[r2SCAN meta-GGA] Mg₂ScSn₃(100) surface in Cmmm, 4.5 Å slab: vacuum work function = 3.79 eV